Simulation summary

β-Si3N4 (0001) facet functionalized with NH2 at 6.0/nm² and NH at 6.0/nm², surface N atom (bonded to 2 Si, and to In of the adsorbate; 1.5 Å below the adsorbate-free surface's top heavy atom) beside the adsorbed product of the step N-InMe2* + NH3 → N-InMe(NH2)* + CH4 (earlier: InMe3 binds at N-H and loses Me as CH4), adsorbed at an areal density of 0.67/nm² | PBEsol ΔSCF on r2SCAN+rVV10 geometries (remark: its lab check passed, but had no case like this; the product may have lower forms) | core-level N 1s binding energy (from the vacuum level of the adsorbate-free surface, calibrated to one measured line): 400.01 eV | core-level N 1s binding-energy shift (relative to the substrate's own line): -0.55 eV